{"compound": "Cl substituting for Ni at the Σ3 (111)[1-10] symmetric tilt grain boundary in CsCl-type NiAl", "system": "3.52 solute atoms per nm²", "method": "r²SCAN", "remark": "the solute changed the boundary's structure", "minimum Cl-Ni distance [Å]": 2.19, "minimum Cl-Al distance [Å]": 2.40, "Bader charge on the chlorine solute [e]": -0.91, "Δδn (normal expansion, relative to clean GB) [Å]": 0.60}
{"compound": "orthorhombic nickel monosilicide (NiSi)", "space_group": "#62", "system": "V_Si–Cl complex, nearest neighbors of Cl: 6 Ni", "method": "r²SCAN", "minimum Cl-Ni distance [Å]": 2.22, "Cl–vacancy distance (vacancy on the nearest ideal Si site) [Å]": 0.28}